Calculated properties

| formula | symmetry | theory | remark | mixing energy relative to RuSn8 and RuPb8 in the P-62m structure [meV per atom] |
|---|---|---|---|---|
| RuSn5Pb3 | P-62m, #189 | DFT-PBEsol | doubtful: the cell and its end members may not have kept one structure | -12.82 |